Calculated properties

According to r2SCAN+rVV10, Mn incorporated on the Si sublattice (Mn(Si)) (next to 2 Ge and 2 Sn) in ordered Sn0.375Ge0.375Si0.25 (space group Pmm2) (substitution level 1/8) (remark: doubtful: the moment doesn't fit the electron count, so bands are partly filled on this k-mesh) has a net magnetic moment of the simulation cell (spin only) of 3.667 Bohr magnetons and a largest single-site spin moment (m_max) of 3.904 Bohr magnetons.
According to r2SCAN, Al incorporated on the Mo sublattice (Al(Mo)) (site 2 of 2) in beta′-molybdic oxide (substitution level 1/8) has a net magnetic moment of the simulation cell (spin only) of 3 Bohr magnetons and a largest single-site spin moment (m_max) of 0.885 Bohr magnetons.
At the HSE06 level, S incorporated on the N sublattice (S(N)) (site 1 of 3) in Hf3Cr2C2N3 (space group R3m) (substitution level 1/12) (remark: doubtful) shows a net magnetic moment of the simulation cell (spin only) of 20.12 Bohr magnetons.
According to r2SCAN, Ti substituting for V (site 2 of 3) in V2Se3 (space group Cm) (1 in 12) has a net magnetic moment of the simulation cell (spin only) of 23 Bohr magnetons and a largest single-site spin moment (m_max) of 2.351 Bohr magnetons.
According to TASK, a neutral Se monovacancy (V(Se)) (site 3 of 3) in Hf2Zr2S5Se3 (space group Pm) (24 atoms per supercell) has a net magnetic moment of the simulation cell (spin only) of 1.925 Bohr magnetons and a largest single-site spin moment (m_max) of 0.397 Bohr magnetons.
At the SCAN+rVV10 level, Pt substituting for V in Zn3V2O8 (space group Cmce) (1 in 4) shows a net magnetic moment of the simulation cell (spin only) of 1 Bohr magnetons and a largest single-site spin moment (m_max) of 0.444 Bohr magnetons.
According to PBEsol, Bi incorporated on the Mn sublattice (Bi(Mn)) (site 1 of 2) in Cs2Mn3Se4 (cesium manganese selenide) (space group Ibam) (substitution level 1/12) (remark: not the ground state; doubtful: it relaxed to a cell whose proportions differ from the given one's by over 8%) has a net magnetic moment of the simulation cell (spin only) of 54 Bohr magnetons and a largest single-site spin moment (m_max) of 4.335 Bohr magnetons.
According to r2SCAN, a neutral Au monovacancy (V(Au)) (site 5 of 7) in MnAu14Ge (manganese gold germanide) (space group Amm2) (32 atoms per supercell) (remark: doubtful) has a net magnetic moment of the simulation cell (spin only) of 8.69 Bohr magnetons.
According to r2SCAN, a neutral Sr monovacancy (V(Sr)) (6-fold site) in Sr4HfO6 (strontium hafnium oxide) (space group R-3c) (44 atoms per supercell) has a net magnetic moment of the simulation cell (spin only) of 2 Bohr magnetons and a largest single-site spin moment (m_max) of 0.241 Bohr magnetons.
According to r2SCAN, Cr incorporated on the Mg sublattice (Cr(Mg)) in dimagnesium silicide (space group Fm-3m) (substitution level 1/32) has a net magnetic moment of the simulation cell (spin only) of 4.002 Bohr magnetons and a largest single-site spin moment (m_max) of 3.825 Bohr magnetons.
At the HISS level, Se incorporated on the Sb sublattice (Se(Sb)) in BaMg2Sb2 (barium magnesium antimonide) (space group C2/c) (substitution level 1/16) (remark: doubtful) shows a net magnetic moment of the simulation cell (spin only) of 1 Bohr magnetons.
According to HSE06, Mo incorporated on the S sublattice (Mo(S)) in gallium monosulfide (space group R-3m) (substitution level 1/14) has a net magnetic moment of the simulation cell (spin only) of 2 Bohr magnetons and a largest single-site spin moment (m_max) of 1.832 Bohr magnetons.
At the r2SCAN+rVV10 level, the neutral Cu interstitial (Cu(i)) in Co4B6O13 (space group I-43m) (46 atoms per supercell) (remark: not the ground state) shows a net magnetic moment of the simulation cell (spin only) of 23 Bohr magnetons and a largest single-site spin moment (m_max) of 2.557 Bohr magnetons.
At the PBEsol level, B incorporated on the C sublattice (B(C)) in TiSiC2 (space group P-4m2) (substitution level 1/16) shows a net magnetic moment of the simulation cell (spin only) of 1 Bohr magnetons and a largest single-site spin moment (m_max) of 0.279 Bohr magnetons.
At the TASK level, W incorporated on the Mo sublattice (W(Mo)) in PrTlMo2O8 (praseodymium thallium molybdenum oxide) (space group P4/nnc) (substitution level 1/4) shows a net magnetic moment of the simulation cell (spin only) of 4 Bohr magnetons and a largest single-site spin moment (m_max) of 1.821 Bohr magnetons.
According to r2SCAN+rVV10, Ta substituting for Ni in Ba3NiO4 (space group R-3c) (1 in 4) has a net magnetic moment of the simulation cell (spin only) of 5 Bohr magnetons and a largest single-site spin moment (m_max) of 1.302 Bohr magnetons.
According to r2SCAN+rVV10, Mo incorporated on the Ru sublattice (Mo(Ru)) in 6H-perovskite Ba3CaRu2O9 (substitution level 1/4) (remark: not the ground state) has a net magnetic moment of the simulation cell (spin only) of 6 Bohr magnetons and a largest single-site spin moment (m_max) of 1.272 Bohr magnetons.
At the vdW-DF level, N substituting for O (next to 1 Sc and 2 Ta) in ScTaO4 (space group P21/c) (1 in 24) shows a net magnetic moment of the simulation cell (spin only) of 1 Bohr magnetons and a largest single-site spin moment (m_max) of 0.733 Bohr magnetons.
According to MS1, a neutral H monovacancy (V(H)) (site 1 of 2) in H3CuZnO3Cl (space group P21/m) (36 atoms per supercell) has a net magnetic moment of the simulation cell (spin only) of 3 Bohr magnetons and a largest single-site spin moment (m_max) of 0.698 Bohr magnetons.
According to r2SCAN, Se incorporated on the N sublattice (Se(N)) (3-fold site) in P4N6O (space group Pnnm) (substitution level 1/24) has a net magnetic moment of the simulation cell (spin only) of 1 Bohr magnetons and a largest single-site spin moment (m_max) of 0.172 Bohr magnetons.
According to PBEsol, Co incorporated on the Ta sublattice (Co(Ta)) in Ba2BiTaO6 (barium bismuth tantalum oxide) (space group R-3) (substitution level 1/4) (remark: doubtful: the moment doesn't fit the electron count, so bands are partly filled on this k-mesh) has a net magnetic moment of the simulation cell (spin only) of 1.761 Bohr magnetons and a largest single-site spin moment (m_max) of 1.561 Bohr magnetons.
According to LDA, the neutral I self-interstitial (I(i)) in RbZnI3 (rubidium zinc iodide) (space group C2/m) (30 atoms per supercell) has a net magnetic moment of the simulation cell (spin only) of 1 Bohr magnetons and a largest single-site spin moment (m_max) of 0.513 Bohr magnetons.
According to r2SCAN+rVV10, In incorporated on the Pb sublattice (In(Pb)) in CsNaPbF6 (cesium sodium lead fluoride) (space group P312) (25% In doping) has a net magnetic moment of the simulation cell (spin only) of 1 Bohr magnetons and a largest single-site spin moment (m_max) of 0.155 Bohr magnetons.
At the r2SCAN level, a neutral P vacancy (site 7 of 7) in In5GaAlP7 (space group R3m) (42-atom cell) (remark: doubtful: the moment doesn't fit the electron count, so bands are partly filled on this k-mesh) shows a net magnetic moment of the simulation cell (spin only) of 0.875 Bohr magnetons and a largest single-site spin moment (m_max) of 0.097 Bohr magnetons.